First-principles data

AlN(10-10), with one OH on each top Al and one H on each top N, after replacing 1.1 OH per nm² by Cl, 0.93 nm² cell; r2SCAN+rVV10 (remark: the starting surface has a lower form); shift of the vacuum level from the unmodified surface (against the potential deep in the slab) 0.34 eV